α-cristobalite SiO2(101) with 4.9 single silanols per nm², band of the symmetric C-H stretch of CH3 bonded to C (one mode per cell) at the reacting site after the step O-H* + SiMe3(OEt) → O-SiMe2(OEt)* + CH4, 1.6 nm² cell by DFT (PBEsol) (remark: not checked against measurements; the product may have lower forms; rough, from few k-points) → infrared intensity (per cell, summed over both in-plane directions) 6.6 km/mol
amorphous InGaZnO4 surface model (OH coverage = 6.9 nm⁻²), band of the O-H stretch of OH bonded to two Zn (one mode per cell) at the reacting site after the step O-H* + O-SiH2(NEt2)* → (O)2SiH2* + HNEt2 (earlier: SiH2(NEt2)2 binds at O-H and loses NEt2 as HNEt2), 1.2 nm² cell by DFT (PBEsol) (remark: not checked against measurements; one small patch, and a learned potential made the glass; the product may have lower forms; rough, from few k-points) → infrared intensity (per cell, summed over both in-plane directions) 98 km/mol
β-Si3N4(0001) surface terminated with 6.0 NH2 and 6.0 NH per nm², band of the antisymmetric Si-Cl stretch of Cl bonded to Si (mixed with the symmetric Si-N stretch of NH bonded to two Si; 2 modes per cell) at the reacting site after the step N-H* + SiCl4 → N-SiCl3* + HCl, 1.5 nm² cell by rev-vdW-DF2 (remark: not checked against measurements; the product may have lower forms; less sure, as it couples to atoms that were held) → infrared intensity (per cell, field normal to the surface) 3.5 km/mol
clean Si(001)-(2×1) surface, band of the antisymmetric Si-C stretch of C bonded to four Si (mixed with the bend of SiH bonded to C and two Si; skeletal bend at C bonded to four Si; one mode per cell) at the reacting site after the step SiH2Cl2(g) → SiHCl2* + H* (at the two atoms of one dimer (bare Si and bare C)), 2.4 nm² cell by DFT (PBEsol) (remark: not checked against measurements; the product may have lower forms; less sure, as it couples to atoms that were held) → infrared intensity (per cell, field normal to the surface) 0.0 km/mol
bare Mo(110), band of the N-C stretch of CH2 bonded to two Mo and N (mixed with the N-C stretch of CH3 bonded to N; one mode per cell) at the reacting site after the step NMe2* → MeN=CH2* + H* (earlier: NMe2 is adsorbed alone), 1.1 nm² cell by rev-vdW-DF2 (remark: not checked against measurements; the product may have lower forms) → infrared intensity (per cell, field normal to the surface) 2.6 km/mol
adsorbate-free Ru(0001), band of the rock of CH3 bonded to C (mixed with the wag of CH2 bonded to C and Zn; the 2nd highest in wavenumber of 4 such; one mode per cell) at the reacting site before the step ZnEt* → Zn* + Et* (earlier: ZnEt2 dissociates at its bond to Et), 1.0 nm² cell by DFT (PBEsol) (remark: not checked against measurements) → infrared intensity (per cell, field normal to the surface) 45 km/mol